* rutile SnO2 (space group No. 136), -4.5% (001) biaxial strain: PBEsol strain perpendicular to the (001) plane 3.820 %
* ordered AlP0.5As0.5 (space group No. 115), +3% (001) biaxial strain: PBEsol strain perpendicular to the (001) plane -3.186 %
* NaZnSb (space group No. 129), +2% (001) biaxial strain: PBEsol strain perpendicular to the (001) plane -1.541 %
* CdZnS2 (space group P-4m2), -2.4% biaxial strain in the (001) plane: PBEsol strain perpendicular to the (001) plane 3.114 %